{"compound": "Ga2 In2 P3 Sb1", "space_group": "Amm2, #38", "system": "-1.6% strain applied along the [100] axis", "method": "LDA", "E_strained − E_unstrained [meV atom⁻¹]": 1.940, "uniaxial stress (tension positive) [GPa]": -1.604}